First-principles data

r2SCAN meta-GGA predicts that monoclinic Zn$_{3}$Au$_{4}$Mg$_{2}$ in C2/m, monoclinic has an ε$_{2}$ at 0.5 eV excluding the intraband (Drude) term of 99, an ε$_{2}$ at 0.75 eV excluding the intraband (Drude) term of 57, an ε$_{2}$ at 1 eV excluding the intraband (Drude) term of 36, an ε$_{2}$ at 1.25 eV excluding the intraband (Drude) term of 28, an ε$_{2}$ at 1.5 eV excluding the intraband (Drude) term of 24 and an ε$_{2}$ at 2 eV excluding the intraband (Drude) term of 14.

r2SCAN meta-GGA gives LaRh2AsP in P4/nmm an ε$_{2}$ at 0.5 eV excluding the intraband (Drude) term of 47, an ε$_{2}$ at 0.75 eV excluding the intraband (Drude) term of 34, an ε$_{2}$ at 1 eV excluding the intraband (Drude) term of 23, an ε$_{2}$ at 1.25 eV excluding the intraband (Drude) term of 19, an ε$_{2}$ at 1.5 eV excluding the intraband (Drude) term of 21 and an ε$_{2}$ at 2 eV excluding the intraband (Drude) term of 15.

r2SCAN meta-GGA gives orthorhombic Zn$_{3}$CuCa in Cmcm, orthorhombic an ε$_{2}$ at 0.5 eV excluding the intraband (Drude) term of 119, an ε$_{2}$ at 0.75 eV excluding the intraband (Drude) term of 57, an ε$_{2}$ at 1 eV excluding the intraband (Drude) term of 34, an ε$_{2}$ at 1.25 eV excluding the intraband (Drude) term of 23, an ε$_{2}$ at 1.5 eV excluding the intraband (Drude) term of 23 and an ε$_{2}$ at 2 eV excluding the intraband (Drude) term of 16.

r2SCAN meta-GGA predicts that cubic CoCrV$_{6}$ in Pm-3, cubic has an ε$_{2}$ at 0.5 eV excluding the intraband (Drude) term of 119, an ε$_{2}$ at 0.75 eV excluding the intraband (Drude) term of 73, an ε$_{2}$ at 1 eV excluding the intraband (Drude) term of 69, an ε$_{2}$ at 1.25 eV excluding the intraband (Drude) term of 55, an ε$_{2}$ at 1.5 eV excluding the intraband (Drude) term of 54 and an ε$_{2}$ at 2 eV excluding the intraband (Drude) term of 38.

r2SCAN meta-GGA predicts that orthorhombic Sn$_{2}$PtPd$_{2}$ in Cmc2$_{1}$, orthorhombic has an ε$_{2}$ at 0.5 eV excluding the intraband (Drude) term of 53, an ε$_{2}$ at 0.75 eV excluding the intraband (Drude) term of 24, an ε$_{2}$ at 1 eV excluding the intraband (Drude) term of 26, an ε$_{2}$ at 1.25 eV excluding the intraband (Drude) term of 25, an ε$_{2}$ at 1.5 eV excluding the intraband (Drude) term of 24 and an ε$_{2}$ at 2 eV excluding the intraband (Drude) term of 20.

r2SCAN meta-GGA gives tetragonal Pt$_{3}$Rh$_{4}$Ni in I4/mmm, tetragonal an ε$_{2}$ at 3 eV excluding the intraband (Drude) term of 14 and an ε$_{2}$ at 5 eV excluding the intraband (Drude) term of 4.6.

r2SCAN+rVV10 predicts that La5AlSe4 in I4/m has an ε$_{2}$ at 0.5 eV excluding the intraband (Drude) term of 35, an ε$_{2}$ at 0.75 eV excluding the intraband (Drude) term of 19, an ε$_{2}$ at 1 eV excluding the intraband (Drude) term of 21, an ε$_{2}$ at 1.25 eV excluding the intraband (Drude) term of 15, an ε$_{2}$ at 1.5 eV excluding the intraband (Drude) term of 8.9 and an ε$_{2}$ at 2 eV excluding the intraband (Drude) term of 7.1.

r2SCAN meta-GGA gives hexagonal Ga$_{2}$Rh$_{3}$Ca in P6/mmm, hexagonal an ε$_{2}$ at 3 eV excluding the intraband (Drude) term of 7.0 and an ε$_{2}$ at 5 eV excluding the intraband (Drude) term of 5.8.

r2SCAN meta-GGA gives orthorhombic Ir$_{2}$ScY in Cmmm, orthorhombic an ε$_{2}$ at 3 eV excluding the intraband (Drude) term of 7.1 and an ε$_{2}$ at 5 eV excluding the intraband (Drude) term of 14.

r2SCAN meta-GGA gives orthorhombic VZrB$_{3}$ in Cmcm, orthorhombic an ε$_{2}$ at 0.5 eV excluding the intraband (Drude) term of 64, an ε$_{2}$ at 0.75 eV excluding the intraband (Drude) term of 44, an ε$_{2}$ at 1 eV excluding the intraband (Drude) term of 36, an ε$_{2}$ at 1.25 eV excluding the intraband (Drude) term of 31, an ε$_{2}$ at 1.5 eV excluding the intraband (Drude) term of 27 and an ε$_{2}$ at 2 eV excluding the intraband (Drude) term of 21.

r2SCAN meta-GGA gives triclinic GaAg$_{6}$Mg in P-1, triclinic an ε$_{2}$ at 3 eV excluding the intraband (Drude) term of 4.1 and an ε$_{2}$ at 5 eV excluding the intraband (Drude) term of 3.6.

r2SCAN meta-GGA gives rhombohedral Al$_{4}$Zn in R-3m, rhombohedral an ε$_{2}$ at 0.5 eV excluding the intraband (Drude) term of 127, an ε$_{2}$ at 0.75 eV excluding the intraband (Drude) term of 93, an ε$_{2}$ at 1 eV excluding the intraband (Drude) term of 65, an ε$_{2}$ at 1.25 eV excluding the intraband (Drude) term of 39, an ε$_{2}$ at 1.5 eV excluding the intraband (Drude) term of 30 and an ε$_{2}$ at 2 eV excluding the intraband (Drude) term of 32.